Q: What does PBEsol+D3(BJ) give for K2Na2SiCN4 [Cm] (remark: doubtful: it includes the strain energy of another functional's geometry)?
A: The ΔE_mix vs. C2/m K4SiCN4 and C2/m Na4SiCN4 is 49.25 meV atom⁻¹.